## C16H14BrNO4 [P2_1]
r2SCAN+rVV10 results
distance to the convex hull: 285 meV per atom
E_coh per atom: 5.01 eV atom⁻¹
ρ: 1.78 g/cm^3

## rutile molybdenum(IV) oxide [P4_2/mnm]
r2SCAN+U results
bulk modulus: 245 GPa

## C13H14BrNO [P21]
r2SCAN+rVV10 results
V/N: 9.7 Å^3/atom

## Mg3Ni2CuIn3 [P-62m]
DFT (r2SCAN) results
number of 3d electrons per nickel atom in filled states: 9.0
nickel 3d band centre (filled states only, Fermi level at zero): -1.56 eV
number of 3d electrons per copper atom in filled states: 9.8
copper 3d band centre (filled states only, Fermi level at zero): -3.51 eV
number of 5s electrons per indium atom in filled states: 1.4
indium 5s band centre (filled states only, Fermi level at zero): -5.97 eV

## LiGe2MoO6 [C2/c]
r2SCAN+U results
closest Ge–O contact distance: 1.72 Å
closest Li–O contact distance: 2.04 Å
closest Mo–O contact distance: 2.08 Å

## TlSe-type KInS2
DFT (r2SCAN) results
E_form: -1.14 eV atom⁻¹

## K3CrS4 [Fmm2]
r2SCAN+rVV10 results
orbital-resolved DOS at EF for Cr 3d (eV⁻¹ per Cr atom): 2.09
orbital-resolved DOS at EF for S 3p (eV⁻¹ per S atom): 0.60

## ScNiRhAu [Pmmm]
DFT (r2SCAN) results
principal EFG component Vzz at the Sc site: 0.81 ×10²¹ V/m²
ηQ(Sc): 0.78
modulus of the scandium nuclear quadrupole coupling e²Qq/h: 4.31 MHz
Sc NQR frequency ν_NQR (highest line): 0.864 MHz
principal EFG component Vzz at the Ni site: -1.81 ×10²¹ V/m²
ηQ(Ni): 0.39